Computed values

When NiFe in Fmmm is calculated with GGA-PBE (remark: doubtful: it includes the strain energy of another functional's geometry), the enthalpy of formation is -0.01 eV per atom.